Computed values

Calculations on the etch step (*Si)2SiBr2 + Br(g) → (*Si)SiBr3 + *Si• (Br• breaking the Si-Si back bond; once the site has reacted with 1 Br2) on Si(100)-(2×1):Br with one Br on each dimer atom (surface area of 1.18 nm² per cell) with HSE06-D3(BJ)//r2SCAN+rVV10 (remark: this method missed its lab check on barriers; includes the strain of a crowded layer; its electronic state is in doubt; one ligand starts as a bridge to another atom; other bonds change too; semilocal DFT tends to lower or remove radicals' barriers) yield an energy barrier for the back reaction of 1.66 eV.
With rev-vdW-DF2//r2SCAN+rVV10, we obtain for the etch step (*Ge)GeBr3 + HBr(g) → *GeH + GeBr4(g) (HBr breaking the last Ge-Ge back bond; once the site has reacted with 2 Br2) on Br-terminated Ge(100)-(2×1) (one Br per dimer atom) (simulation cell of 1.28 nm²) (remark: r2SCAN+rVV10 missed its lab check on barriers; a barrierless path may exist; a higher saddle may lie on the way; includes the strain of a crowded layer; may include the relief of strain in an etched pit; other bonds change too; the saddle covers only a later part of the step; the saddle covers only part of the step) a backward barrier from the surface-bound products of 1.87 eV.
With HSE06-D3(BJ)//r2SCAN+rVV10, we obtain for the etch step (*O)3Si(OH) + HF(g) + NH3(g) → (*O)2SiF(OH) + *OH + NH3(g) (HF breaking the Si-O back bond, with NH3 as the proton's relay) on a-SiO2 slab carrying 1.4 free OH per nm² of surface (four-coordinate Si site, Si-O = 1.62/1.63/1.65/1.66 Å in the initial state, 1.66 Å bond dissociates, 1.45 nm² periodic cell) (remark: r2SCAN+rVV10 missed its lab check on barriers; a higher saddle may lie on the way; one patch of a glass that a learned potential made; one site of one small amorphous model; the saddle covers only a later part of the step; the saddle covers only part of the step; the saddle may be that of another motion; the surface is metastable, as it has a lower form) a backward barrier from the surface-bound products of 1.37 eV.